First-principles data

At the rev-vdW-DF2//r2SCAN+rVV10 level, the reaction O-WF5* + H2O2 → O-WF4(OOH)* + HF (co-reactant's ligand exchange; following O-H* + WF6 → O-WF5* + HF; the grafted W is bonded to one O of the surface) on α-cristobalite SiO2(101) with single silanols (one OH per surface Si) at 4.9 per nm² (1.63 nm² surface cell) (remark: r2SCAN+rVV10 missed its lab check on barriers; a lower path may exist) shows an activation energy from the adsorbed state of 0.90 eV, an apparent activation energy (TS relative to the separated reactants) of 0.19 eV, a reverse barrier from the adsorbed products of 0.01 eV and an energetic span of the reaction path, desorption included (largest rise from any state to a later one) of 0.99 eV.
At the r2SCAN+rVV10 level, the reaction SiH2* → Si* + H2(g) (elimination from an adsorbed fragment; the group's H leaves with one of its own H atoms) bridging neighbouring atoms of two dimers in one row (Si and Si) on otherwise hydrogen-covered silicon (001)-(2×1) surface (2.36 nm² surface cell) (remark: not checked against measurements) shows a forward reaction barrier, Ea,fwd of 1.96 eV and a reverse barrier from the adsorbed products of 0.67 eV.